MgZnSe2 (R3m) by DFT-r2SCAN -> mean lattice thermal conductivity at 300 K 13.60 W/(m K), lattice thermal conductivity across the c axis at 300 K 14.18 W/(m K), lattice thermal conductivity along the c axis at 300 K 12.45 W/(m K), mean lattice thermal conductivity at 300 K with a single isotope of each element 14.50 W/(m K)
SnI2 (P3m1), on the lattice of PbI2 by rVV10 (remark: without LO-TO splitting) -> highest zone-center phonon 137 cm-1
In5AlN3P3 (P3m1), +1.8% shear strain between [0001] and [1-100] by WC -> density of states within about 0.4 eV of the Fermi level 0.068 states/eV per atom, energy relative to the unstrained cell 0.573 meV/atom, shear stress 0.520 GPa
2H-TaSe2 (P63/mmc), -0.8% uniaxial strain along [1-100] by r2SCAN+D3(BJ) -> density of states within about 0.2 eV of the Fermi level 0.778 states/eV per atom, energy relative to the unstrained cell 0.639 meV/atom, uniaxial stress, positive in tension -1.180 GPa
Lu2In2GaN5 (R-3m) by DFT-r2SCAN (remark: without LO-TO splitting) -> highest zone-center phonon 605 cm-1
La6InAgZn4 (I4/mmm), -1.2% uniaxial strain along [001] by DFT-HSE06 -> calculated band gap 0.0 eV
CdB (R-3m) by DFT-HSE06 -> volume 14 Å³/atom
KCu3Se2 (P-3m1), on the lattice of RbCu3Se2 by mBJ -> calculated smallest direct gap 2.169 eV
antiperovskite Mn4N, +1.5% uniaxial strain along [001], other dimensions held by PBEsol+DMFT -> calculated band gap 0.0 eV
MgLaCuGa (F-43m) by rVV10 -> volume 22 Å³/atom
Ba2PbS3 (P-3m1) by DFT-HSE06 -> electron effective mass 0.37 m_e
Cu3TaS2Te2 (Cmm2), +3% uniaxial strain along [010], other dimensions held by DFT-r2SCAN -> static dielectric constant 7